Calculated properties

* Ti4N in C2/m, double counting: fixed, bands: pbesol, kelvin: 600: PBEsol+DMFT at 600 K with a fixed double counting, paramagnetic DMFT gap in the paramagnetic phase 0.0 eV, mass renormalisation factor within DMFT 1.18, Sommerfeld parameter γ per f.u. in dynamical mean-field theory (DMFT) 7.6 mJ/(mol K²), largest long-time local moment (z component, paramagnetic DMFT) 0.11 Bohr magnetons, largest equal-time local moment ⟨m_z²⟩^(1/2) from dynamical mean-field theory (DMFT) 1.62 Bohr magnetons